1. K2H4TeO6 (space group C2/c, #15): r2SCAN+rVV10 (remark: has imaginary modes) most negative vibrational frequency of the lattice -37 cm^-1, highest lattice vibrational frequency 3274 cm^-1, highest LO phonon frequency at Γ 3274 cm^-1
2. ordered Cd0.875Zn0.125Te (space group F-43m, #216): r2SCAN+rVV10 average second-order on-site IFC of Cd atoms 78 N/m, average second-order on-site IFC of Zn atoms 70 N/m, average second-order on-site IFC of Te atoms 107 N/m